Computed values

A S(O)-Sc(Hf) pair in monoclinic hafnia (space group P21/c, #14) (charge 0, spin 1/2, on the O site with 3 Hf at a mean 2.08 Å, about C1 symmetry, nucleus: O with 3 Hf at 2.07 to 2.13 Å, 2.62 Å from the atom with the most spin) was studied in DD-PBE0 on HSE06 geometries (remark: this charge is never the stable one), where its Fermi contact hyperfine coupling a_iso of ¹⁷O equals -5.01 MHz, its anisotropic ¹⁷O hyperfine coupling constant b (A∥ = a + 2b) equals -3.93 MHz, its electric quadrupole interaction constant eQV_zz/h of O-17 equals -1.34 MHz and its local spin population from Voronoi analysis equals 0.023 electrons.
A N(O)-Cu(i) pair in α-aluminum oxide (charge +3, spin 3/2, about C1 symmetry, nucleus: O with 4 Al at 1.85 to 1.98 Å, 2.58 Å from the atom with the most spin) was studied in PBEsol on HSE06 geometries, where its Fermi contact hyperfine coupling a_iso of ¹⁷O equals -3.60 MHz, its anisotropic ¹⁷O hyperfine coupling constant b (A∥ = a + 2b) equals -4.08 MHz, its electric quadrupole interaction constant eQV_zz/h of O-17 equals 2.51 MHz and its local spin population from Voronoi analysis equals 0.071 electrons.